DFT results

Ti2Ru2NiAl (P3m1), neutral Ru vacancy (next to 2 Al, 3 Ni, 3 Ru and 6 Ti), 36-atom cell by DFT-r2SCAN => N(E) within ~0.4 eV of EF 0.695 states/eV per atom